First-principles data

Cl/Si(100) at a coverage of 6.8 nm⁻² (substrate initially bare with p(2×2) buckled dimers), recoil ejection of Cl from the surface, kick along the outward normal to the Cl atom, which has 1 Cl-Si bond to the surface and is outermost, 1.18 nm² cell at 0 K by PBEsol on r2SCAN geometries (remark: the same calculation in r2SCAN missed its lab check on differences between elements' cohesive energies) → energy cost of removing a neutral chlorine atom with all atomic positions fixed 4.33 eV